First-principles data

AgAsO$_2$ (space group C2); PBEsol; formation energy: -0.83 eV/atom
HgSbP (space group P3m1); N12-SX; computed band gap: 0.00 eV
Ti2Co3Ir2Pt (space group C2/m); r2SCAN; density: 13.59 g/cm³; mean distance to the nearest neighbour: 2.618 Å; lattice constant a: 9.011 Å; lattice constant b: 5.336 Å; lattice constant c: 5.266 Å; β of the conventional cell: 124.7 °
ScSr$_2$O$_3$Cl (space group P4/nmm), neutral vacancy on the Cl sublattice, periodic cell with 28 atoms; r2SCAN; net spin moment of the cell: 1.001 μB; largest spin moment on one atom: 0.041 μB
CdBaOPo (11-20) (space group P6$_3$mc), 6.7 Å thick film; PET-MAD-S 1.6 (machine-learned potential); surface energy: 0.42 J/m2
ZnCu$_2$SiS$_2$Te$_2$ (space group Fmm2), I at the Te position, 1 in every 8 substituted; HSE06; computed widest gap near the Fermi level: 0.496 eV; computed gap between filled and empty levels: 0.000 eV
Ti4TaRu3Al2 (space group P4mm), (110) surface, 6.4 Å film; HSE06; computed band gap: 0.00 eV
Sn$_2$SSe$_3$ (space group P1), Te at the Se position (site 5 of 6), 1 in every 12 substituted; HSE06+D3(BJ); computed widest gap near the Fermi level: 1.059 eV; computed gap between filled and empty levels: 1.059 eV
SnVS$_4$ (space group P2$_1$/c); OFR2; magnetic moment: 0.22 μB/atom
Sn$_2$Sc$_6$O (space group P-3m1); AM05; density of states within about 0.4 eV of the Fermi level: 1.097 states/eV per atom
Ni$_2$WTiSi$_2$ (010) (space group P2$_1$/m), 7.2 Å thick film; HISS (remark: doubtful: it includes the strain energy of another functional's geometry); surface energy: 2.94 J/m2
Na$_2$ZrCl$_6$ (sodium zirconium chloride) (space group R-3), ultrathin sheet, 1-layer; LDA; electron affinity: 4.62 eV
Si$_2$GeSn (space group Imm2), Sb at the Sn position, 1 in every 8 substituted; HSE06; density of states within about 0.4 eV of the Fermi level: 0.168 states/eV per atom
PtCoFe$_2$ (space group I-4m2), neutral Fe on the Pt site, 36-atom supercell, referenced to the pure elements; r2SCAN+rVV10 (remark: doubtful: it includes the strain energy of another functional's geometry); formation energy: 0.75 eV
CuNiPdLa$_2$ (010) (space group P2$_1$/m), 6.2 Å thick film; PBEsol; density of states within about 0.2 eV of the Fermi level: 0.685 states/eV per atom
B2 CdAg (110), 7.0 Å thick film; PET-MAD-S 1.6 (machine-learned potential); surface energy: 0.80 J/m2
PtRu$_6$ (space group C2/m); BEEF-vdW; density of states within about 0.4 eV of the Fermi level: 1.063 states/eV per atom
Zn$_4$Pt$_2$Ba (100) (space group P4$_2$/mnm), 11.8 Å thick film; r2SCAN; surface energy: 1.15 J/m2
CuSiAsS (11-20) (space group R3m), 3.8 Å thick film; LDA (remark: doubtful: it includes the strain energy of another functional's geometry); surface energy: 0.65 J/m2
Mo$_5$Nb$_5$Si$_6$ (space group P1), neutral vacancy on the Si sublattice (site 4 of 5), 32-atom supercell, referenced to the pure elements; HSE06 (remark: doubtful: it includes the strain energy of another functional's geometry); formation energy: 3.95 eV
AlCoTi$_2$ (space group I4/mmm), neutral Al on the Co site, periodic cell with 32 atoms; r2SCAN (remark: doubtful); mean outward shift of the defect site's first shell of neighbours: 0.095 Å; largest shift of a host atom: 0.121 Å
PbIn$_9$Ag$_2$ (space group C2/m), large pair separation; HSE06 (remark: doubtful: it includes the strain energy of another functional's geometry); interaction energy of the pair (negative for attraction): -0.096 eV
W$_2$MoV$_8$Hf (space group P3m1); TM; computed band gap: 0.00 eV
Cu$_2$CaS$_2$ (space group P-3m1); HSE06; computed band gap: 2.38 eV
MgCaBa$_3$ (space group Cmcm), neutral Ba on the Ca site, 30-atom supercell, referenced to the pure elements; SevenNet-0 (machine-learned potential); formation energy: -0.01 eV
TbRh2B2C (space group I4/mmm), (100) surface, 3.8 Å film; PBEsol; density of states within about 0.2 eV of the Fermi level: 1.533 states/eV per atom; spin polarisation near the Fermi level: -74.12 %; largest spin moment on one atom: 5.773 μB
Zn$_2$Mg$_2$S$_3$Te (010) (space group Cm), 4.0 Å thick film; rev-vdW-DF2; electron affinity: 3.41 eV
CoPS (cobalt phosphosulphide) (space group P2$_1$/c), (010) facet, 8.0 Å thick film; HSE06; computed smallest direct gap: 0.816 eV
Pb$_4$BaTe$_4$S (space group Immm); PET-OMat-S (machine-learned potential); volume: 35.2 Å³/atom
Al$_5$GaPAs$_5$ (space group Pmm2), Si at the P position, 1 in every 4 substituted; HSE06; substitution energy: 2.56 eV
SnCaSr (110) (space group F-43m), 10.9 Å thick film; HSE06; ionization potential: 3.39 eV
MgLa2Al (space group P4/mmm), (110) surface, 8.0 Å film; LDA (remark: doubtful: it includes the strain energy of another functional's geometry); surface energy: 0.93 J/m2